First-principles data

Task: estimate the r²SCAN result for AuCu (R-3m).
Answer: density of states within about 0.2 eV of the Fermi level 0.293 states/eV per atom and mean Fermi velocity 11.74 10⁵ m/s

Q: What does r²SCAN give for Ta$_2$W intermetallic (P$\bar{3}$m1)?
A: The density of states within about 0.2 eV of the Fermi level is 0.910 states/eV per atom and the mean Fermi velocity is 4.752 10⁵ m/s.

Q: What does PBEsol+SOC give for the (001) surface of Ta2PtPd4 (C2/m) (12.6 Å film)?
A: The density of states within about 0.2 eV of the Fermi level is 0.560 states/eV per atom.

Task: estimate the HSE result for the (11-20) surface of Nb3CrAl2C2 (P3m1) (6.1 Å film).
Answer: density of states within about 0.2 eV of the Fermi level 0.364 states/eV per atom, spin polarisation near the Fermi level -16.64 % and largest spin moment on one atom 2.587 μB

Task: estimate the SOGGA result for the (11$\bar{2}$0) face of GaTi$_4$C$_2$S (P$\bar{6}$m2) (7.8 Å film).
Answer: density of states within about 0.2 eV of the Fermi level 0.637 states/eV per atom

Task: estimate the LDA result for HfVGe (hafnium vanadium germanide) (P4/nmm).
Answer: density of states within about 0.2 eV of the Fermi level 0.426 states/eV per atom

Task: estimate the GGA-PBEsol result for the (100) face of Sc$_4$FeRh$_3$ intermetallic (I4/mmm) (6.7 Å film).
Answer: density of states within about 0.2 eV of the Fermi level 0.876 states/eV per atom, spin polarisation near the Fermi level -31.65 % and largest spin moment on one atom 2.207 μB

Task: estimate the r²SCAN result for TaPt$_2$ intermetallic (I4/mmm).
Answer: density of states within about 0.2 eV of the Fermi level 0.376 states/eV per atom and mean Fermi velocity 5.543 10⁵ m/s

Task: estimate the HSE result for the (10-10) surface of TaFeB (P-62m) (10.2 Å film).
Answer: density of states within about 0.2 eV of the Fermi level 0.255 states/eV per atom, spin polarisation near the Fermi level -3.96 % and largest spin moment on one atom 2.899 μB

Q: What does HSE give for the (100) face of CaPtAl intermetallic (Pnma) (3.5 Å film) (remark: doubtful)?
A: The density of states within about 0.2 eV of the Fermi level is 0.376 states/eV per atom.

Q: What does r²SCAN give for Mg$_2$Rh$_2$Si (magnesium rhodium silicide) (P4/mbm)?
A: The density of states within about 0.2 eV of the Fermi level is 0.428 states/eV per atom.

Q: What does EV93 give for the (010) face of Cu$_5$Sb (copper antimonide) (C2/m) (3.7 Å film) (remark: doubtful)?
A: The density of states within about 0.2 eV of the Fermi level is 0.320 states/eV per atom.

Q: What does HSE give for FePd8 (I4/mmm)?
A: The density of states within about 0.2 eV of the Fermi level is 0.518 states/eV per atom, the spin polarisation near the Fermi level is -63.52 % and the largest spin moment on one atom is 3.865 μB.

Q: What does HSE12 give for the (10$\bar{1}$1) face of In$_3$Se$_2$ (indium selenide) (R$\bar{3}$m) (10.5 Å film)?
A: The density of states within about 0.2 eV of the Fermi level is 0.170 states/eV per atom.

Q: What does vdW-DF3-opt2 give for Ag$_6$Al intermetallic (I4/mmm)?
A: The density of states within about 0.2 eV of the Fermi level is 0.269 states/eV per atom.

Task: estimate the LDA result for the (110) face of La$_2$H$_5$ (lanthanum hydride) (I4$_1$/amd) (9.7 Å film).
Answer: density of states within about 0.2 eV of the Fermi level 0.265 states/eV per atom